Compound & Case & Functional & Remark & Result \\
\hline
α-cristobalite SiO2(101) with 4.9 F per nm² & C atom (bonded to H, N and C; one of 2 alike) of intact adsorbed pyridine, coverage 0.61 per nm² & PBEsol ΔSCF on r2SCAN+rVV10 geometries & not checked against measurements & core-level C 1s binding-energy shift (relative to C bonded to H, N and C in gaseous pyridine) 1.01 eV \\
Ru(0001), with a quarter layer of O in hcp hollows (2×2) & C atom (bonded to 2 H and 2 C; 1.9 Å above the adsorbate-free surface's top heavy atom) of intact adsorbed butanal, coverage 0.99 per nm² & PBEsol ΔSCF on r2SCAN+rVV10 geometries & not checked against measurements & core-level C 1s binding-energy shift (relative to C bonded to 2 H and 2 C in gaseous butanal, 1.50 and 1.52 Å from its heavy neighbours, after adding the adsorbate-free surface's work function) -1.57 eV \\
bare m-HfO$_2$($\bar{1}$11) surface & C atom (bonded to O and Mo, and to O of the surface) of intact adsorbed Mo(CO)6, coverage 0.76 per nm² & r2SCAN ΔSCF on r2SCAN+rVV10 geometries & not checked against measurements; less sure, as electrons probably drifted into a level that the hole pulls down & core-level C 1s binding-energy shift (relative to C bonded to O and Mo in gaseous hexacarbonylmolybdenum) -1.32 eV; final-state (screening) part of the C 1s shift (relative to C bonded to O and Mo in gaseous hexacarbonylmolybdenum) -1.30 eV \\
F-terminated Si(100)-(2×1) (one F per dimer atom) & C atom (in C2H6Al; bonded to 3 H and Al; one of 2 alike) of reacted AlMe3 (split into C2H6AlF (with F from the slab, on F) and CH3 (on Si)), coverage 0.85 per nm² & r2SCAN ΔSCF on r2SCAN+rVV10 geometries & not checked against measurements; other products may be lower & core-level C 1s binding-energy shift (relative to C bonded to 3 H and Al in gaseous AlMe3) -0.51 eV; initial-state part of the C 1s shift (relative to C bonded to 3 H and Al in gaseous AlMe3) 0.90 eV; final-state (screening) part of the C 1s shift (relative to C bonded to 3 H and Al in gaseous AlMe3) -1.41 eV \\
clean Mo(110) & C atom (in CH3Ga; bonded to 3 H and Ga) of reacted GaMe3 (split into CH3Ga (on Mo) and 2 × CH3 (on Mo)), coverage 0.89 per nm² & RPBE ΔSCF on r2SCAN+rVV10 geometries & not checked against measurements; other products may be lower & core-level C 1s binding-energy shift (relative to C bonded to 3 H and Ga in gaseous GaMe3, after adding the adsorbate-free surface's work function) -1.41 eV \\
hydroxyl-terminated α-Al$_2$O$_3$(0001) at a bridging OH coverage of 15.3 nm⁻² & C atom (in C3H8AlO2; bonded to H, O and 2 C) of the adsorbed product of the step O-AlMe(OiPr)* + H2O → O-Al(OH)(OiPr)* + CH4 (earlier: AlMe2(OiPr) monomer binds at O-H and loses Me as CH4), coverage 0.73 per nm² & HSE06 ΔSCF on r2SCAN+rVV10 geometries & not checked against measurements; the product may have lower forms & core-level C 1s binding-energy shift (relative to C bonded to H, O and 2 C in gaseous AlMe2(OiPr)) -1.39 eV \\
β-Si$_3$N$_4$ (0001) facet functionalized with NH$_2$ at 6.0/nm² and NH at 6.0/nm² & C atom (in C4H10Ga; bonded to 2 H, C and Ga; one of 2 alike) of the adsorbed product of the step N-H* + GaEt3 → N-GaEt2* + C2H6, coverage 0.67 per nm² & HSE06 ΔSCF on r2SCAN+rVV10 geometries & not checked against measurements; the product may have lower forms & core-level C 1s binding-energy shift (relative to C bonded to 2 H, C and Ga in gaseous GaEt3) -2.25 eV \\